PBE gives the (11-20) surface of InB3P2Sb2 (space group R3m) (3.7 Å film) an electron affinity of 4.01 eV.
optB88-vdW predicts that a two-dimensional (2D) nanosheet of aluminum nitride has an electron affinity of 2.36 eV.
r2SCAN gives the monoclinic zinc tungstate(001) surface (12.3 Å thick) an electron affinity of 4.95 eV.
LDA gives the yttrium oxide(0001) surface (space group #167) (10.1 Å thick) an electron affinity of 0.79 eV. As measured, Y2O3 (Ia-3) has an electron affinity of 1.84 eV.
PBE gives the (100) surface of matlockite-type BaFI (space group P4/nmm) (9.2 Å film) an electron affinity of 0.89 eV.
r2SCAN+rVV10 predicts that the wurtzite indium nitride(10-10) surface (12.3 Å thick) has an electron affinity of 4.94 eV. Measurements on InN (P63mc) find an electron affinity of 5.7 eV.
optB86b-vdW predicts that the α-quartz germanium dioxide(0001) surface (space group #154) (9.6 Å thick) has an electron affinity of 5.17 eV.
PBE gives the (110) surface of YPbPSe (space group P4/mmm) (5.9 Å film) an electron affinity of 3.02 eV.
PBE gives the (010) surface of In3P2As (space group Imm2) (19.2 Å film) an electron affinity of 4.44 eV.
LDA gives a sheet of SnGeBi4Te8 (space group Cm) (1 layer) (remark: doubtful) an electron affinity of 5.13 eV.
PBEsol gives the (010) surface of Mg2Zn2STe3 (space group Cm) (10.6 Å film) an electron affinity of 3.48 eV.
rev-vdW-DF2 gives a (110)-oriented film of tin lead sulfide (SnPbS<sub>2</sub>) (film thickness ~12 Å, {100}-oriented with respect to the parent cubic axes) an electron affinity of 3.33 eV.
LDA gives the (001) facet of high-temperature clinoenstatite (magnesium metasilicate) (9.8 Å thick) an electron affinity of 3.36 eV.
HSEsol predicts that a two-dimensional (2D) nanosheet of magnesium indium selenide (space group #166) (2 ML) has an electron affinity of 4.66 eV.
HSE06@PBE predicts that the ordered Al<sub>0.5</sub>Ga<sub>0.5</sub>P(11-20) surface (space group #156) (9.7 Å thick) has an electron affinity of 3.67 eV.
rVV10 predicts that a two-dimensional (2D) nanosheet of zirconium tin sulfide (ZrSnS<sub>4</sub>) (space group #10) (3 ML) has an electron affinity of 6.54 eV.